{"formula": "Au (gold)", "sg": "R-3m, rhombohedral", "xc": "GAM", "remark": "doubtful", "energy relative to fcc [meV/atom]": 1.52}